{"formula": "an isolated pair of neutral He and Mg atoms", "case": "lowest electronic state found", "xc": "scalar-relativistic r²SCAN", "highest occupied orbital energy (0.05 Å apart) [eV]": -4.94, "highest occupied orbital energy (0.07 Å apart) [eV]": -4.87, "highest occupied orbital energy (0.1 Å apart) [eV]": -4.69, "highest occupied orbital energy (0.125 Å apart) [eV]": -4.55, "highest occupied orbital energy (0.15 Å apart) [eV]": -4.45, "highest occupied orbital energy (0.2 Å apart) [eV]": -4.34}
{"formula": "isolated system of one neutral calcium atom and one neutral ruthenium atom", "case": "lowest-lying electronic state obtained", "xc": "scalar-relativistic r²SCAN", "highest occupied orbital energy (0.6 Å apart) [eV]": -3.54, "highest occupied orbital energy (0.7 Å apart) [eV]": -3.37, "highest occupied orbital energy (0.8 Å apart) [eV]": -4.15, "highest occupied orbital energy (0.9 Å apart) [eV]": -5.01, "highest occupied orbital energy (1 Å apart) [eV]": -5.74, "highest occupied orbital energy (1.1 Å apart) [eV]": -5.82}
{"formula": "isolated system of one neutral rhodium atom and one neutral mercury atom", "case": "lowest-lying electronic state obtained", "xc": "scalar-relativistic r²SCAN", "highest occupied orbital energy (0.9 Å apart) [eV]": -5.91, "highest occupied orbital energy (1 Å apart) [eV]": -5.66, "highest occupied orbital energy (1.1 Å apart) [eV]": -4.83, "highest occupied orbital energy (1.2 Å apart) [eV]": -5.26, "highest occupied orbital energy (1.3 Å apart) [eV]": -4.68, "highest occupied orbital energy (1.4 Å apart) [eV]": -4.48}
{"formula": "isolated system of one neutral chromium atom and one neutral germanium atom", "case": "lowest-lying electronic state obtained", "xc": "scalar-relativistic r²SCAN", "highest occupied orbital energy (2 Å apart) [eV]": -4.51, "highest occupied orbital energy (2.2 Å apart) [eV]": -4.49}
{"formula": "isolated system of one neutral argon atom and one neutral potassium atom", "case": "lowest-lying electronic state obtained", "xc": "scalar-relativistic r²SCAN", "highest occupied orbital energy (1.6 Å apart) [eV]": -2.45, "highest occupied orbital energy (1.8 Å apart) [eV]": -2.39, "highest occupied orbital energy (2 Å apart) [eV]": -2.37, "highest occupied orbital energy (2.2 Å apart) [eV]": -2.36, "highest occupied orbital energy (2.4 Å apart) [eV]": -2.36, "highest occupied orbital energy (2.6 Å apart) [eV]": -2.37}
{"formula": "isolated system of one neutral fluorine atom and one neutral platinum atom", "case": "lowest-lying electronic state obtained", "xc": "scalar-relativistic r²SCAN", "highest occupied orbital energy (0.6 Å apart) [eV]": -4.94, "highest occupied orbital energy (0.7 Å apart) [eV]": -4.72, "highest occupied orbital energy (0.8 Å apart) [eV]": -4.43, "highest occupied orbital energy (0.9 Å apart) [eV]": -3.94, "highest occupied orbital energy (1 Å apart) [eV]": -3.66, "highest occupied orbital energy (1.1 Å apart) [eV]": -3.81}
{"formula": "isolated system of one neutral barium atom and one neutral lutetium atom", "case": "lowest-lying electronic state obtained", "xc": "scalar-relativistic r²SCAN", "highest occupied orbital energy (2.6 Å apart) [eV]": -2.47, "highest occupied orbital energy (2.8 Å apart) [eV]": -2.49}
{"formula": "an isolated pair of neutral Ne and Y atoms", "case": "lowest electronic state found", "xc": "scalar-relativistic r²SCAN", "highest occupied orbital energy (0.2 Å apart) [eV]": -4.68, "highest occupied orbital energy (0.25 Å apart) [eV]": -3.90, "highest occupied orbital energy (0.3 Å apart) [eV]": -5.14, "highest occupied orbital energy (0.35 Å apart) [eV]": -4.89, "highest occupied orbital energy (0.4 Å apart) [eV]": -4.65, "highest occupied orbital energy (0.45 Å apart) [eV]": -4.43}